## YRh2Ge2 (I4/mmm)
GGA-PBE results
electronic density of states near the Fermi level (within about 0.2 eV): 0.482 states/eV per atom